DFT results

We ran transition-state theory on rev-vdW-DF2//r2SCAN+rVV10 (no better than guessing on published processes) on the initial uptake of bis(cyclopentadienyl)dihydridomolybdenum with no inhibitor on amorphous WO3 with 4.1 OH per nm² (a model of tungsten's native oxide) versus amorphous SiO2 with 4.1 OH per nm² (precursor at 10 Pa) (remark: this method missed its lab check on sticking probabilities; first steps on ideal surfaces, not a film's selectivity; one patch of a glass that a learned potential made; the limits are for a further step that takes 1 s or no time; the slab has a lower form; this approach missed its lab check on selectivity; uptake on SiO2 may be too high) and found that its lower end of the estimated range of log10 of the oxidised W versus SiO2 uptake-rate ratio at 150 °C is -2.1, its lower end of the estimated range of log10 of the oxidised W versus SiO2 uptake-rate ratio at 250 °C is -0.8, its upper limit of the base-10 logarithm of the uptake rate on oxidised tungsten relative to SiO2 at 150 °C is 0.9 and its upper limit of the base-10 logarithm of the uptake rate on oxidised tungsten relative to SiO2 at 250 °C is 1.6.